C17H17NO2S (P21); r2SCAN+rVV10 shifted to the HSE06 gap; refractive index for 589 nm light polarised at an angle of 19° to the a-axis 1.81; index of refraction along b at a wavelength of 589 nm 1.88; RI at 589 nm (24° from the c axis) 1.91
Li₃Pm₂TbSe₆ (C2/m); r2SCAN shifted to the HSE06 gap; RI (λ = 589 nm, ⊥ ab plane) 2.58; refractive index na at 589 nm 2.73; index of refraction along b at a wavelength of 589 nm 2.73
ZnFeO₃ (P1̄); r2SCAN+U shifted to the HSE06 gap; RI at 589 nm (55° from the c axis) 2.91; refractive index for 589 nm light polarised at an angle of 37° to the b-axis 3.83; refractive index for 589 nm light polarised at an angle of 34° to the a-axis 4.30
Li₃MnSbO₆ (C2); r2SCAN+U shifted to the HSE06 gap; n (λ = 589 nm, E nearly ⊥ ab) 1.93; index of refraction along b at a wavelength of 589 nm 2.09; refractive index for 589 nm light polarised at an angle of 3° to the a-axis 2.12
Na2TmSbS4 (P2/m); r2SCAN shifted to the HSE06 gap; n (λ = 589 nm, E nearly ⊥ ab) 2.66; index of refraction along b at a wavelength of 589 nm 3.02; refractive index for 589 nm light polarised at an angle of 5° to the a-axis 3.08
WO₃ (Cmcm); r2SCAN shifted to the HSE06 gap; refractive index na at 589 nm 2.36; index of refraction along b at a wavelength of 589 nm 2.22; index of refraction for c-polarized light (589 nm) 2.42; vs expt.: WO3 (P21/c): refractive index 2.5 (single crystal, 298 K, mean of principal indices, modified Chaulnes method)
CrUSe₄ (P2/m); r2SCAN+rVV10 shifted to the HSE06 gap; n (λ = 589 nm, E nearly ⊥ ab) 3.03; refractive index for 589 nm light polarised at an angle of 5° to the a-axis 3.77; index of refraction along b at a wavelength of 589 nm 4.04
Sr₂RhRuO₆ (R3̄); r2SCAN shifted to the HSE06 gap; n(E ⊥ c) at 589 nm 4.53; index of refraction for c-polarized light (589 nm) 4.73